Simulation summary

When Ta3Ni4Si4 (space group Immm, orthorhombic) is calculated with r²SCAN (remark: metallic, and in good metals electrons carry most of the heat), the bulk/shear modulus ratio is 2.07, the longitudinal acoustic velocity is 6.02 km/s, the S-wave velocity VS is 3.26 km/s, the mean acoustic wave velocity is 3.64 km/s, the TD is 461 K and the theoretical minimum κL is 1.3 W/(m·K).
We ran r²SCAN on BaSr2Ge3O9 (space group P-1, triclinic) and found that its bulk/shear modulus ratio is 1.97, its longitudinal acoustic velocity is 4.90 km/s, its S-wave velocity VS is 2.69 km/s, its mean acoustic wave velocity is 3.00 km/s, its TD is 358 K and its theoretical minimum κL is 0.92 W/(m·K).
When chalcopyrite MgSiAs2 (space group I-42d) is calculated with r²SCAN, the bulk/shear modulus ratio is 2.03, the longitudinal acoustic velocity is 5.50 km/s, the S-wave velocity VS is 3.00 km/s, the mean acoustic wave velocity is 3.34 km/s, the TD is 348 K and the theoretical minimum κL is 0.78 W/(m·K).
We ran r²SCAN on SrMg2N2 (space group P-3m1, trigonal) and found that its bulk/shear modulus ratio is 1.32, its longitudinal acoustic velocity is 7.35 km/s, its S-wave velocity VS is 4.51 km/s, its mean acoustic wave velocity is 4.98 km/s, its TD is 610 K and its theoretical minimum κL is 1.5 W/(m·K).
We ran r²SCAN+rVV10 on CsPb3Br7 (space group C2/m, monoclinic) and found that its bulk/shear modulus ratio is 2.47, its longitudinal acoustic velocity is 2.54 km/s, its S-wave velocity VS is 1.30 km/s, its mean acoustic wave velocity is 1.46 km/s, its TD is 134 K and its theoretical minimum κL is 0.27 W/(m·K).
We ran r²SCAN on Y3Mg3IrCuAu (space group P-6, hexagonal) (remark: metallic, and in good metals electrons carry most of the heat) and found that its bulk/shear modulus ratio is 3.09, its longitudinal acoustic velocity is 3.97 km/s, its S-wave velocity VS is 1.89 km/s, its mean acoustic wave velocity is 2.13 km/s, its TD is 228 K and its theoretical minimum κL is 0.56 W/(m·K).
When C15H12ClNO2 (space group C2, monoclinic) is calculated with r²SCAN+rVV10, the bulk/shear modulus ratio is 2.52, the longitudinal acoustic velocity is 3.52 km/s, the S-wave velocity VS is 1.79 km/s, the mean acoustic wave velocity is 2.01 km/s, the TD is 277 K and the theoretical minimum κL is 0.85 W/(m·K).
When La2IrZn2 (space group C2/m) is calculated with r²SCAN (remark: metallic, and in good metals electrons carry most of the heat), the bulk/shear modulus ratio is 3.01, the longitudinal acoustic velocity is 3.28 km/s, the S-wave velocity VS is 1.57 km/s, the mean acoustic wave velocity is 1.77 km/s, the TD is 183 K and the theoretical minimum κL is 0.43 W/(m·K).
When ZnHfO3 (space group R-3c) is calculated with r²SCAN, the bulk/shear modulus ratio is 2.28, the longitudinal acoustic velocity is 6.27 km/s, the S-wave velocity VS is 3.30 km/s, the mean acoustic wave velocity is 3.69 km/s, the TD is 483 K and the theoretical minimum κL is 1.4 W/(m·K).
When ScCo3Ru3P4 (space group P-6m2, hexagonal) is calculated with r²SCAN (remark: metallic, and in good metals electrons carry most of the heat), the bulk/shear modulus ratio is 2.00, the longitudinal acoustic velocity is 7.01 km/s, the S-wave velocity VS is 3.84 km/s, the mean acoustic wave velocity is 4.28 km/s, the TD is 549 K and the theoretical minimum κL is 1.5 W/(m·K).
We ran r²SCAN on ordered HfGa0.75Al0.25 (space group Pmm2, orthorhombic) (remark: metallic, and in good metals electrons carry most of the heat) and found that its bulk/shear modulus ratio is 1.71, its longitudinal acoustic velocity is 4.66 km/s, its S-wave velocity VS is 2.67 km/s, its mean acoustic wave velocity is 2.97 km/s, its TD is 333 K and its theoretical minimum κL is 0.79 W/(m·K).
We ran r²SCAN+U on HoCrO4 (space group I4_122, tetragonal) and found that its bulk/shear modulus ratio is 2.72, its longitudinal acoustic velocity is 6.01 km/s, its S-wave velocity VS is 2.98 km/s, its mean acoustic wave velocity is 3.35 km/s, its TD is 425 K and its theoretical minimum κL is 1.2 W/(m·K).
We ran r²SCAN+rVV10 on C6H18B10O2 (space group P-1, triclinic) and found that its bulk/shear modulus ratio is 1.64, its longitudinal acoustic velocity is 4.04 km/s, its S-wave velocity VS is 2.34 km/s, its mean acoustic wave velocity is 2.60 km/s, its TD is 380 K and its theoretical minimum κL is 1.2 W/(m·K).
We ran r²SCAN on Nb8Ru (space group I4/mmm, tetragonal) (remark: metallic, and in good metals electrons carry most of the heat) and found that its bulk/shear modulus ratio is 4.00, its longitudinal acoustic velocity is 5.35 km/s, its S-wave velocity VS is 2.32 km/s, its mean acoustic wave velocity is 2.62 km/s, its TD is 301 K and its theoretical minimum κL is 0.83 W/(m·K).
When Fe2Ti3Nb(PO4)6 (space group P1, triclinic) is calculated with r²SCAN+U, the bulk/shear modulus ratio is 3.43, the longitudinal acoustic velocity is 7.50 km/s, the S-wave velocity VS is 3.44 km/s, the mean acoustic wave velocity is 3.87 km/s, the TD is 496 K and the theoretical minimum κL is 1.5 W/(m·K).
We ran r²SCAN on YSc2Au4Si4 (space group Immm) (remark: metallic, and in good metals electrons carry most of the heat) and found that its bulk/shear modulus ratio is 2.12, its longitudinal acoustic velocity is 4.78 km/s, its S-wave velocity VS is 2.57 km/s, its mean acoustic wave velocity is 2.87 km/s, its TD is 327 K and its theoretical minimum κL is 0.81 W/(m·K).
When La4Ni2InGe4 (space group C2/m, monoclinic) is calculated with r²SCAN (remark: metallic, and in good metals electrons carry most of the heat), the bulk/shear modulus ratio is 1.88, the longitudinal acoustic velocity is 4.31 km/s, the S-wave velocity VS is 2.40 km/s, the mean acoustic wave velocity is 2.68 km/s, the TD is 281 K and the theoretical minimum κL is 0.63 W/(m·K).
When SrGa (space group P-1) is calculated with r²SCAN (remark: metallic, and in good metals electrons carry most of the heat), the bulk/shear modulus ratio is 1.72, the longitudinal acoustic velocity is 3.63 km/s, the S-wave velocity VS is 2.08 km/s, the mean acoustic wave velocity is 2.31 km/s, the TD is 223 K and the theoretical minimum κL is 0.45 W/(m·K).
When Pt2PdAl (space group Fmmm) is calculated with r²SCAN (remark: metallic, and in good metals electrons carry most of the heat), the bulk/shear modulus ratio is 3.34, the longitudinal acoustic velocity is 4.52 km/s, the S-wave velocity VS is 2.09 km/s, the mean acoustic wave velocity is 2.35 km/s, the TD is 286 K and the theoretical minimum κL is 0.81 W/(m·K).
We ran r²SCAN on La2Rh2Al (space group Immm, orthorhombic) (remark: metallic, and in good metals electrons carry most of the heat) and found that its bulk/shear modulus ratio is 4.73, its longitudinal acoustic velocity is 3.90 km/s, its S-wave velocity VS is 1.58 km/s, its mean acoustic wave velocity is 1.79 km/s, its TD is 189 K and its theoretical minimum κL is 0.50 W/(m·K).
When YMn2AlO2(BO3)2 (space group Pc, monoclinic) is calculated with r²SCAN+U, the bulk/shear modulus ratio is 2.48, the longitudinal acoustic velocity is 7.23 km/s, the S-wave velocity VS is 3.70 km/s, the mean acoustic wave velocity is 4.15 km/s, the TD is 558 K and the theoretical minimum κL is 1.7 W/(m·K).
We ran r²SCAN on Ca3Ga3SbSi2O14 (space group P321) and found that its bulk/shear modulus ratio is 2.89, its longitudinal acoustic velocity is 6.28 km/s, its S-wave velocity VS is 3.06 km/s, its mean acoustic wave velocity is 3.44 km/s, its TD is 443 K and its theoretical minimum κL is 1.3 W/(m·K).
When Zr4ZnGa (space group P4/mcc, tetragonal) is calculated with r²SCAN (remark: metallic, and in good metals electrons carry most of the heat), the bulk/shear modulus ratio is 3.13, the longitudinal acoustic velocity is 4.71 km/s, the S-wave velocity VS is 2.23 km/s, the mean acoustic wave velocity is 2.51 km/s, the TD is 274 K and the theoretical minimum κL is 0.69 W/(m·K).
We ran r²SCAN on Sr2Zn3Ga5 (space group Ibam, orthorhombic) (remark: metallic, and in good metals electrons carry most of the heat) and found that its bulk/shear modulus ratio is 1.55, its longitudinal acoustic velocity is 4.33 km/s, its S-wave velocity VS is 2.55 km/s, its mean acoustic wave velocity is 2.83 km/s, its TD is 309 K and its theoretical minimum κL is 0.71 W/(m·K).
We ran r²SCAN+rVV10 on Sc4Te5Se (space group C2/m) and found that its bulk/shear modulus ratio is 1.65, its longitudinal acoustic velocity is 3.82 km/s, its S-wave velocity VS is 2.21 km/s, its mean acoustic wave velocity is 2.46 km/s, its TD is 239 K and its theoretical minimum κL is 0.49 W/(m·K).
When Cu2FeAsO6 (space group P1, triclinic) is calculated with r²SCAN+U, the bulk/shear modulus ratio is 2.69, the longitudinal acoustic velocity is 6.72 km/s, the S-wave velocity VS is 3.35 km/s, the mean acoustic wave velocity is 3.76 km/s, the TD is 522 K and the theoretical minimum κL is 1.6 W/(m·K).
When Er8CoGa3 (space group P6_3mc, hexagonal) is calculated with r²SCAN (remark: metallic, and in good metals electrons carry most of the heat), the bulk/shear modulus ratio is 1.82, the longitudinal acoustic velocity is 3.44 km/s, the S-wave velocity VS is 1.94 km/s, the mean acoustic wave velocity is 2.15 km/s, the TD is 223 K and the theoretical minimum κL is 0.49 W/(m·K).
When Sc5Ni2Sb (space group I4/mcm) is calculated with r²SCAN (remark: metallic, and in good metals electrons carry most of the heat), the bulk/shear modulus ratio is 3.29, the longitudinal acoustic velocity is 4.81 km/s, the S-wave velocity VS is 2.24 km/s, the mean acoustic wave velocity is 2.52 km/s, the TD is 277 K and the theoretical minimum κL is 0.70 W/(m·K).
We ran r²SCAN on BaRh2O4 (space group Pmmn, orthorhombic) and found that its bulk/shear modulus ratio is 2.88, its longitudinal acoustic velocity is 5.35 km/s, its S-wave velocity VS is 2.61 km/s, its mean acoustic wave velocity is 2.93 km/s, its TD is 359 K and its theoretical minimum κL is 0.99 W/(m·K).
When ZrMnPt2 (space group I-4m2, tetragonal) is calculated with r²SCAN (remark: metallic, and in good metals electrons carry most of the heat), the bulk/shear modulus ratio is 2.59, the longitudinal acoustic velocity is 4.52 km/s, the S-wave velocity VS is 2.28 km/s, the mean acoustic wave velocity is 2.56 km/s, the TD is 300 K and the theoretical minimum κL is 0.78 W/(m·K).
When Ca3AgAu4 (space group P4/mmm) is calculated with r²SCAN (remark: metallic, and in good metals electrons carry most of the heat), the bulk/shear modulus ratio is 3.05, the longitudinal acoustic velocity is 3.08 km/s, the S-wave velocity VS is 1.47 km/s, the mean acoustic wave velocity is 1.66 km/s, the TD is 176 K and the theoretical minimum κL is 0.43 W/(m·K).
We ran r²SCAN+U on Zn2Ni3O8 (space group C2/m, monoclinic) and found that its bulk/shear modulus ratio is 3.03, its longitudinal acoustic velocity is 6.57 km/s, its S-wave velocity VS is 3.15 km/s, its mean acoustic wave velocity is 3.54 km/s, its TD is 494 K and its theoretical minimum κL is 1.6 W/(m·K).